Computed values

PBEsol ΔSCF on r2SCAN+rVV10 geometries gives a C atom (bonded to 3 H and N) of intact adsorbed HNEtMe on clean (110)-oriented RuAl surface (areal coverage of 1.00 per square nanometer) (remark: its lab check passed, but had no case like this) a C 1s BE (vs. E$_{F}$, one-point calibration to experiment) of 285.70 eV.
PBEsol ΔSCF on r2SCAN+rVV10 geometries predicts that a C atom (in C5H13O2Si; bonded to 2 H, C and Si) of the adsorbed product of the step O-H* + Si(nPr)(OMe)3 → O-Si(nPr)(OMe)2* + MeOH on a-SiO$_{2}$ with OH coverage of 4.1 nm⁻² (areal coverage of 0.69 per square nanometer) (remark: its lab check passed, but had no case like this; one small patch, and a learned potential made the glass; the surface is metastable, as it has a lower form; the product may have lower forms) has a C 1s binding energy (referenced to the vacuum level of the adsorbate-free surface, calibrated to one measured line) of 290.44 eV.
r2SCAN ΔSCF on r2SCAN+rVV10 geometries predicts that a C atom (bonded to 3 H and Si; one of 3 alike) of intact adsorbed SiMe3Cl on bare Ru(0001) slab (areal coverage of 0.99 per square nanometer) (remark: its lab check passed, but had no case like this; at best metastable, as a reacted form is lower) has a C 1s BE (vs. E$_{F}$, one-point calibration to experiment) of 284.23 eV.
PBEsol ΔSCF on r2SCAN+rVV10 geometries gives a C atom (bonded to 3 C and Ir) of intact adsorbed (1,3-cyclohexadiene)(methylcyclopentadienyl)iridium on Ir(111), with a quarter layer of O in fcc hollows (2×2) (coverage 0.98 per nm²) (remark: its lab check passed, but had no case like this) a C 1s BE (vs. E$_{F}$, one-point calibration to experiment) of 285.41 eV.
RPBE ΔSCF on r2SCAN+rVV10 geometries predicts that a C atom (bonded to O and Co; one of 3 alike) of gaseous tricarbonyl(nitrosyl)cobalt (Co(CO)3(NO)) (isolated molecule) has a C 1s XPS binding energy on the vacuum scale with single-line experimental calibration of 293.51 eV and a XPS chemical shift of C 1s vs. C bonded to 4 H in CH$_{4}$(g) of 2.67 eV.
PBEsol ΔSCF on r2SCAN+rVV10 geometries predicts that a C atom (in C5H7O2; bonded to 3 H and C; one of 2 alike) of reacted acetylacetone (enol) (split into C5H7O2 (on Mo) and H (on Mo)) on Mo(110), with half a layer of O in threefold hollows (2×1) (coverage 0.89 per nm²) (remark: its lab check passed, but had no case like this; other products may be lower) has a C 1s BE (vs. E$_{F}$, one-point calibration to experiment) of 285.17 eV.
PBEsol ΔSCF on r2SCAN+rVV10 geometries gives a C atom (bonded to 3 H and B; one of 3 alike) of intact adsorbed BMe3 on (0001) surface of β-Si$_{3}$N$_{4}$ with NH$_{2}$ and NH coverages of 6.0 and 6.0 nm⁻² (areal coverage of 0.67 per square nanometer) (remark: its lab check passed, but had no case like this) a C 1s binding energy (referenced to the vacuum level of the adsorbate-free surface, calibrated to one measured line) of 287.09 eV.
RPBE ΔSCF on r2SCAN+rVV10 geometries predicts that a C atom (bonded to H, C and N; 3.0 Å above the adsorbate-free surface's top heavy atom) of intact adsorbed imidazole on bare Cu(111) slab (areal coverage of 1.14 per square nanometer) (remark: its lab check passed, but had no case like this; the hole is probably overscreened in this small cell) has a C 1s BE (vs. E$_{F}$, one-point calibration to experiment) of 285.75 eV.
r2SCAN ΔSCF on r2SCAN+rVV10 geometries gives a C atom (bonded to 3 H and C; C-C 1.52 Å; one of 3 alike) of gaseous (tert-butylimido)tris(ethylmethylamido)tantalum (Ta(NtBu)(NEtMe)3) (isolated, in vacuum) (remark: its lab check passed, but lacked some of these elements) a C 1s XPS binding energy on the vacuum scale with single-line experimental calibration of 290.07 eV, a XPS chemical shift of C 1s vs. C bonded to 4 H in CH$_{4}$(g) of -0.78 eV, an initial-state component of the C 1s binding energy shift with respect to C coordinated by 4 H atoms in gaseous CH$_{4}$ of 0.14 eV and a final-state relaxation contribution to the C 1s chemical shift from carbon bonded to 4 hydrogen atoms in the free CH$_{4}$ molecule of -0.92 eV.
HSE06 ΔSCF on r2SCAN+rVV10 geometries predicts that a C atom (in C2H5S; bonded to 3 H and C) of the adsorbed product of the step OH* + EtSH → SEt* + H2O on surface-hydroxylated (0001) α-Al$_{2}$O$_{3}$ (areal density of bridging OH = 15.3 nm⁻²) (areal coverage of 0.73 per square nanometer) (remark: its lab check passed, but had no case like this; the product may have lower forms) has a C 1s binding energy (referenced to the vacuum level of the adsorbate-free surface, calibrated to one measured line) of 289.16 eV.
PBEsol ΔSCF on r2SCAN+rVV10 geometries predicts that a C atom (bonded to N and 2 C) of gaseous aniline (isolated, in vacuum) has a C 1s XPS binding energy on the vacuum scale with single-line experimental calibration of 291.40 eV and a XPS chemical shift of C 1s vs. C bonded to 4 H in CH$_{4}$(g) of 0.56 eV.
PBEsol ΔSCF on r2SCAN+rVV10 geometries gives a C atom (in C7H9Ru; bonded to 3 H and C) of the adsorbed product of the step O-H* + Ru(EtCp)(dmpd) → O-Ru(EtCp)* + Hdmpd (dmpd = 2,4-dimethylpentadienyl) on monoclinic HfO$_{2}$(-111) hydroxylated to 2.3 bridged and 2.3 terminal OH groups/nm² (areal coverage of 0.76 per square nanometer) (remark: its lab check passed, but had no case like this; the product may have lower forms) a C 1s binding energy (referenced to the vacuum level of the adsorbate-free surface, calibrated to one measured line) of 289.73 eV.